{"compound": "H-terminated Si(100)-(2×1) (one H per dimer atom)", "system": "band of the symmetric C-H stretch of CH3 bonded to C (one mode per cell) at the reacting site after the step Si-H* + Hf(NEtMe)4 → Si-NEtMe* + HfH(NEtMe)3, lateral cell size 1.2 nm²", "method": "DFT-PBEsol", "remark": "not checked against measurements; the product may have lower forms; rough, from few k-points", "infrared intensity (per cell, summed over both in-plane directions) [km/mol]": 4.0}
{"compound": "α-cristobalite SiO2(101) surface with 4.9 single silanol groups per nm²", "system": "band of the bend of OH bonded to Si (2 modes per cell) at the reacting site before the step O-HfCl3* + H2O → O-HfCl2(OH)* + HCl (earlier: HfCl4 binds at O-H and loses Cl as HCl), lateral cell size 1.6 nm²", "method": "DFT-PBEsol", "remark": "not checked against measurements; less sure, as it couples to atoms that were held; rough, from few k-points", "infrared intensity (per cell, summed over both in-plane directions) [km/mol]": 370}